Na$_5$HCl$_4$ in I4/mmm, neutral V$_{\mathrm{Na}}$ (next to 2 Cl and 4 H), simulation box of 30 atoms / r2SCAN+D3(BJ) / net μ$_{spin}$ per cell: 1 μB / highest spin moment of any atom: 0.847 μB
Al$_2$Cu$_4$TiSc in P4/mmm, neutral Cu$_{\mathrm{Al}}$ (8-fold site), simulation box of 32 atoms / DFT (r2SCAN) / average outward relaxation of the first-neighbor shell around the defect: -0.009 Å / largest host-atom relaxation distance: 0.052 Å
CdBeO$_2$ (110) surface in I$\bar{4}$2d, film 9.8 angstroms in thickness / DFT (r2SCAN) / surface formation energy: 1.08 J m⁻²
Pb$_7$S$_3$Se$_4$ in C2/m, Br$_{\mathrm{S}}$ (site 1 of 2), 1 in every 9 substituted / DFT (r2SCAN) / unit-cell edge length a: 7.524 Å / b: 4.315 Å / unit-cell edge length c: 24.81 Å / average distance from the impurity site to the 6 nearest atoms: 3.229 Å / ΔV$_{atom}$/V$_{atom}$: 1.324 %
RuNiCaGe$_2$ in I$\bar{4}$m2, neutral Ni$_{\mathrm{Ge}}$, supercell size: 25 atoms, reference: pure elements / DFT (r2SCAN) / formation energy E$_f$: 1.78 eV
AlCuNiZr (110) surface in F$\bar{4}$3m, film 8.6 angstroms in thickness / HSE12s (remark: doubtful: it includes the strain energy of another functional's geometry) / surface formation energy: 1.93 J m⁻²
ScLaP$_2$, (11$\bar{2}$0)-oriented film, roughly 12 angstroms thick, using the ordered phase's crystallographic axes, outermost lanthanum atoms replaced by lutetium / DFT (r2SCAN) / density of electronic states g(E) within roughly 0.2 eV on either side of the Fermi level: 0.260 states/eV per atom
Si$_5$C in P$\bar{3}$m1, Ge$_{\mathrm{C}}$, 1 in every 6 substituted / SG4 / density of electronic states g(E) within roughly 0.4 eV on either side of the Fermi level: 0.127 states/eV per atom